Simulation summary

* Pb3Cd3STe5 (space group Pmmm): DFT-PBE volume per atom 31 Å^3/atom